ordered Ta0.5Nb0.5SeSI2, sheet by DFT-PBE => mixing enthalpy ΔH_mix with respect to NbSeSI2 and TaSeSI2 in the same 2D structure -1.669 meV per atom